Compound; Space group; Method; Result; measured
Mg2SnPCl3; P4/mmm; SevenNet-l3i5 (machine-learned potential); stiffness matrix element C44 18.69 GPa; -
SrMgTe2; P4/mmm, no. 123; AM05; "stiffness matrix element C44 16.31 GPa; Poisson's ratio from the Hill-averaged bulk and shear moduli 0.250; isotropic aggregate VP 3.801 km s⁻¹; isotropic aggregate VS 2.196 km s⁻¹; Debye temperature derived from elastic moduli 228.6 K"; -
Co3Pt2Pd; P4/mmm, no. 123; SevenNet-l3i5 (machine-learned potential); stiffness matrix element C44 98.65 GPa; -
MoCu5; P6322; PET-MAD-S 1.6 (machine-learned potential); "stiffness matrix element C44 32.15 GPa; Poisson's ratio from the Hill-averaged bulk and shear moduli 0.358; isotropic aggregate VP 5.003 km s⁻¹; isotropic aggregate VS 2.352 km s⁻¹; Debye temperature derived from elastic moduli 341.3 K"; -
Ge7C; P3m1; PET-OMAD-S (machine-learned potential); stiffness matrix element C44 39.63 GPa; -
ScIn2Al3N6; P3m1, no. 156; MACE-MPA-0 (machine-learned potential); "stiffness matrix element C44 43.01 GPa; Poisson's ratio from the Hill-averaged bulk and shear moduli 0.326; isotropic aggregate VP 7.170 km s⁻¹; isotropic aggregate VS 3.639 km s⁻¹; Debye temperature derived from elastic moduli 516.2 K"; -
Ti3Ta2Al11; P4mm, no. 99; PET-OMAD-S (machine-learned potential); "stiffness matrix element C44 83.52 GPa; Poisson's ratio from the Hill-averaged bulk and shear moduli 0.230; isotropic aggregate VP 6.297 km s⁻¹; isotropic aggregate VS 3.728 km s⁻¹; Debye temperature derived from elastic moduli 492.1 K"; -
TiMoRu6; P-6m2, no. 187; MACE-MPA-0 (machine-learned potential); stiffness matrix element C44 97.37 GPa; -
Al2AsBi; P3m1, no. 156; PET-OMat-S (machine-learned potential); "stiffness matrix element C44 20.76 GPa; Poisson's ratio from the Hill-averaged bulk and shear moduli 0.283; isotropic aggregate VP 4.015 km s⁻¹; isotropic aggregate VS 2.208 km s⁻¹; Debye temperature derived from elastic moduli 240.5 K"; -
Mo2CrN3; R-3, no. 148; MACE-MPA-0 (machine-learned potential); "stiffness matrix element C44 193.6 GPa; Poisson's ratio from the Hill-averaged bulk and shear moduli 0.293; isotropic aggregate VP 8.894 km s⁻¹; isotropic aggregate VS 4.809 km s⁻¹; Debye temperature derived from elastic moduli 755.8 K"; -
Y2ScGaN4; R-3m; PET-OMAD-S (machine-learned potential); "stiffness matrix element C44 73.82 GPa; Poisson's ratio from the Hill-averaged bulk and shear moduli 0.324; isotropic aggregate VP 6.830 km s⁻¹; isotropic aggregate VS 3.482 km s⁻¹; Debye temperature derived from elastic moduli 504.2 K"; -
L12 TiZn3; -; r2SCAN; "stiffness matrix element C44 85.22 GPa; Poisson's ratio from the Hill-averaged bulk and shear moduli 0.315; isotropic aggregate VP 5.050 km s⁻¹; isotropic aggregate VS 2.624 km s⁻¹; Debye temperature derived from elastic moduli 357.5 K"; -
Li7HfO6; R3, no. 146; SevenNet-0 (machine-learned potential); "stiffness matrix element C44 50.82 GPa; Poisson's ratio from the Hill-averaged bulk and shear moduli 0.270; isotropic aggregate VP 5.868 km s⁻¹; isotropic aggregate VS 3.296 km s⁻¹; Debye temperature derived from elastic moduli 507.1 K"; -
ilmenite-type magnesium metagermanate; -; PET-MAD-S 1.6 (machine-learned potential); "stiffness matrix element C44 89.36 GPa; Poisson's ratio from the Hill-averaged bulk and shear moduli 0.255; isotropic aggregate VP 8.068 km s⁻¹; isotropic aggregate VS 4.625 km s⁻¹; Debye temperature derived from elastic moduli 717.0 K"; longitudinal speed of sound 7.97 km/s (ilmenite structure, polycrystal), transverse speed of sound 4.21 km/s (ilmenite structure, polycrystal)
rock-salt ZrN; Fm-3m; LDA; "stiffness matrix element C44 125.5 GPa; Poisson's ratio from the Hill-averaged bulk and shear moduli 0.251; isotropic aggregate VP 8.188 km s⁻¹; isotropic aggregate VS 4.724 km s⁻¹; Debye temperature derived from elastic moduli 688.9 K"; C44 138 GPa (rock salt), Poisson's ratio 0.25, Debye temperature 515 K (calorimetric)
TiSiC2; R3m; PET-OMat-S (machine-learned potential); "stiffness matrix element C44 32.48 GPa; Poisson's ratio from the Hill-averaged bulk and shear moduli 0.324; isotropic aggregate VP 8.706 km s⁻¹; isotropic aggregate VS 4.438 km s⁻¹; Debye temperature derived from elastic moduli 647.8 K"; -